Computed values

According to r2SCAN, Ba(IO₃)₂·H₂O in C2/c has a magnetic moment of 0.00 μB per atom.

According to r2SCAN, CoOsBe in Imma has a magnetic moment of 0.00 μB per atom.